First-principles data

According to a mean-field microkinetic model on rev-vdW-DF2 (worse than guessing on published processes), thermal ALD cycle RuCp(CO)2Et/purge/H2/purge for Ru growth on Ru(10-15) (doses: 10 Pa for 2 s then 100 Pa for 10 s, with 5 s purges) (remark: this model missed its lab check; every site acts as a step edge in the model; the precursor already loosens a ligand as it lands; the model has no sink for the precursor's carbon, so any that stays limits growth; no growth of Ru, with solid C favoured; that may be false, as this functional puts deposition too far uphill; not yet steady) has a net Ru atom uptake per ALD cycle at 100 °C of 0.0092 atoms/nm² and a net Ru atom uptake per ALD cycle at 200 °C of 0.012 atoms/nm².

According to a mean-field microkinetic model on optB88-vdW//rev-vdW-DF2 (worse than guessing on published processes), RuSi thermal ALD (RuH2(PF3)4/purge/Si3H8/purge) on RuSi(110) (CsCl-type, Ru/Si-terminated) (doses: 10 Pa for 2 s then 100 Pa for 10 s, with 5 s purges) (remark: this model missed its lab check; growth from the precursor alone may be false; self-limited growth, off the film's composition; the precursor alone deposits more if its residues can form a compound; growth that counts as self-limited may still rise with the dose) has a net Ru atom uptake per ALD cycle at 400 °C of 4.1 atoms/nm² and a net Si atom uptake per ALD cycle at 400 °C of 6.1 atoms/nm².